Simulation summary

At the PET-OMat-S (machine-learned potential) level, rhombohedral Cr1 N5 Zr4 (No. 166) shows a V/N of 11.4 A^3/atom.
According to BEEF-vdW, rhombohedral cobalt metastannate (No. 148) has a V/N of 11.9 A^3/atom.
According to DFT-PBEsol, LiClF (I4/mmm) has a V/N of 14.5 A^3/atom.
According to DFT (r2SCAN), trigonal B1 In3 N2 P2 (No. 156) (ε_biax = -1.2% in the (0001) plane) has a V/N of 16.8 A^3/atom.
According to r2SCAN+D3(BJ), monoclinic In1 O1 P1 (No. 12) has a V/N of 19.1 A^3/atom.
At the hybrid DFT (HSE06) level, orthorhombic Co1 Nb1 (No. 51) shows a V/N of 13.7 A^3/atom.
At the hybrid DFT (HSE06) level, InAl2N3 (Amm2) shows a V/N of 11.5 A^3/atom.
At the BEEF-vdW level, orthorhombic In1 Y2 Zn1 (No. 44) shows a V/N of 25.3 A^3/atom.